Q: What does MACE-MPA-0 (machine-learned potential) give for Al₈P₅Bi₂As (space group Pm, monoclinic)?
A: The Hill shear modulus is 31.06 GPa, the Young's modulus E in the Hill approximation is 81.96 GPa, the frequency of the highest optical mode at Γ in the computed cell is 429.3 cm^-1, the mixing energy relative to Al₈P₅As₃ and Al₈P₅Bi₃ in the Pm structure is 21.58 meV/atom, the polycrystalline Poisson's ratio ν (Hill average) is 0.320 and the longitudinal sound velocity v_l (polycrystalline) is 5.530 km/s.

Task: estimate the PBEsol result for a Ca_{K} center (site 1 of 2) in KSe (space group P-62m, hexagonal) (1 in 18).
Answer: theoretical HOMO-LUMO energy gap ΔE_HL 0.000 eV

Task: estimate the PBEsol result for a Ni_{W} center (6-fold site) in W₂As₃ (space group C2/m, monoclinic) (1 in 12).
Answer: ΔE_sub 0.55 eV

Task: estimate the HSE06 result for MnPt₆Ni₅(0 0 1) surface (space group P2/m, monoclinic) (6.5 Å film) (remark: doubtful: it includes the strain energy of another functional's geometry).
Answer: specific surface energy 1.44 J/m²

Q: What does MS-PBEl give for AuAg₂Sn(1 0 0) surface (space group I-4m2, tetragonal) (4.3 Å film) (remark: doubtful: it includes the strain energy of another functional's geometry)?
A: The specific surface energy is 0.69 J/m².

Q: What does r2SCAN give for a Cl_{S} center (site 7 of 7) in MgZn₆S₇ (space group R3m, rhombohedral) (1 in 21)?
A: The lattice parameter along the a axis is 3.850 angstrom, the c is 66.64 angstrom, the ⟨d_NN⟩ (dopant site, 4-fold coordination) is 2.605 angstrom and the ΔV_atom/V_atom is 1.855 %.

Task: estimate the HSE06 result for Ge substituting for Ga (site 1 of 2) in CdGa2Se2Te2 (space group P1) (1 in 10).
Answer: theoretical largest energy gap near the Fermi level 0.946 eV, theoretical HOMO-LUMO energy gap ΔE_HL 0.564 eV, total spin moment m_s of the cell 1 μ_B and highest spin magnetic moment among all atomic sites 0.135 μ_B

Q: What does r2SCAN give for AgBSe₂ (space group I-42d, tetragonal)?
A: The E_f is -0.13 eV atom⁻¹.

Task: estimate the r2SCAN+D4 result for Ga₄SiO₈(0 0 1) surface (space group C2/m, monoclinic) (15.1 Å film).
Answer: electron affinity χ 5.10 eV

Q: What does PBEsol give for a N_{O} center (site 2 of 2) in Sc₂VAlO₆ (space group R3, rhombohedral) (4.17% N)?
A: The density of states within about 0.4 eV of the Fermi energy is 0.319 states/eV per atom, the spin polarization ratio near the Fermi energy is 99.84 %, the total spin moment m_s of the cell is 7 μ_B and the highest spin magnetic moment among all atomic sites is 1.488 μ_B.

Q: What does HISS give for the (11-20) surface of TlGeSbBr6 (space group P312) (10.7 Å film)?
A: The electron affinity χ is 3.77 eV.

Q: What does HSE06 give for RbGaSbH(11-20) surface (space group P3m1, trigonal) (4.4 Å film)?
A: The z_max − z_min of the slab's atomic positions is 4.321 angstrom and the min. internuclear distance is 1.606 angstrom.

Q: What does HSE06+D3 give for Hf₄TeS₃H₄Br₄ (space group R3m, rhombohedral)?
A: The mixing energy relative to HfSHBr and HfTeHBr in the R3m structure is 3.204 meV/atom.

Q: What does r2SCAN give for TiRu₆Al₅ (space group I4/mmm, tetragonal)?
A: The density of states within about 0.4 eV of the Fermi energy is 0.665 states/eV per atom.

Q: What does HSE06 give for a V_{B}⁰ center in Al₃BP₂As₂ (space group Pmm2, orthorhombic) (72-atom cell)?
A: The theoretical largest energy gap near the Fermi level is 0.969 eV and the theoretical HOMO-LUMO energy gap ΔE_HL is 0.000 eV.

Task: estimate the r2SCAN result for Rb₄IrO₄ (space group C2/m, monoclinic) (remark: doubtful: two programs disagree under PBEsol).
Answer: total magnetic moment per atom 0.33 μB/atom

Q: What does optB88-vdW give for Nb4CoNi5Al2 (space group Amm2) (remark: doubtful: it includes the strain energy of another functional's geometry)?
A: The mixing energy relative to Nb₂Co₃Al and Nb₂Ni₃Al in the P63/mmc structure is -3.869 meV/atom.

Task: estimate the HSE06+D3(BJ) result for a V_{Pt}⁰ center (site 2 of 5) in Pt₅S₄Se₅Te (space group P3m1, trigonal) (45-atom cell, from the pure elements) (remark: doubtful: it includes the strain energy of another functional's geometry).
Answer: energy of formation 4.64 eV

Q: What does HISS give for the (101) surface of Ru2CoAl3 (space group P4/mmm) (8.4 Å film) (remark: doubtful: the cells may be in different spin or electronic states, so their differences needn't come from the stated change)?
A: The density of states within about 0.2 eV of the Fermi energy is 0.194 states/eV per atom.

Task: estimate the r2SCAN result for Ba4Sr3Ca2 (space group C2/m).
Answer: E_f 0.02 eV atom⁻¹

Task: estimate the AM05 result for a Li_{Cd} center in NaTlCdTe₂ (space group C2/m, monoclinic) (1 in 6) (remark: doubtful: it includes the strain energy of another functional's geometry).
Answer: ΔE_sub -0.28 eV

Q: What does r2SCAN+SOC give for SrHgSn (space group Cmc2₁, orthorhombic)?
A: The density of states within about 0.4 eV of the Fermi energy is 0.173 states/eV per atom.

Task: estimate the PBEsol result for CaPd₂GeSi(1 0 0) surface (space group I4mm, tetragonal) (6.3 Å film) (remark: doubtful).
Answer: density of states within about 0.2 eV of the Fermi energy 0.677 states/eV per atom

Q: What does r2SCAN+rVV10 give for a neutral Ni vacancy in CrNi2 (space group I4/mmm) (27-atom cell, Ni-rich) (remark: doubtful: it includes the strain energy of another functional's geometry)?
A: The energy of formation is 2.14 eV.

Q: What does PBEsol give for Na₃Mn₂SbO₆ (space group C2/m, monoclinic)?
A: The highest spin magnetic moment among all atomic sites is 4.237 μ_B.

Task: estimate the PET-OMat-S (machine-learned potential) result for Mg₃Zn₄Se₇ (space group R3m, rhombohedral).
Answer: elastic stiffness c44 16.92 GPa and polycrystalline Poisson's ratio ν (Hill average) 0.318

Q: What does vdW-DF2 give for an As_{Se} center (site 2 of 3) in V₂Sn₂S₅Se₃ (space group Pm, monoclinic) (1 in 6) (remark: doubtful: it includes the strain energy of another functional's geometry)?
A: The ΔE_sub is 0.82 eV.

Task: estimate the LDA result for a sheet of TiZrTaSe6 (space group R3) (1 layer) (remark: doubtful).
Answer: density of states within about 0.2 eV of the Fermi energy 0.475 states/eV per atom

Q: What does PBEsol give for NiCuAl₂ (space group Fm-3m, cubic)?
A: The E_f is -0.46 eV atom⁻¹.

Task: estimate the PET-OMAD-S (machine-learned potential) result for YRh₄Ge₂(0 0 1) surface (space group P4₂/mnm, tetragonal) (7.7 Å film).
Answer: specific surface energy 1.97 J/m²

Task: estimate the r2SCAN result for CdHg₂SeTe₂(1 0 0) surface (space group Imm2, orthorhombic) (11.3 Å film).
Answer: theoretical band gap 0.77 eV

Task: estimate the PBEsol result for RbZnInAs₂ (space group C2/m, monoclinic).
Answer: harmonic mean of the directional hole effective masses 0.581 m₀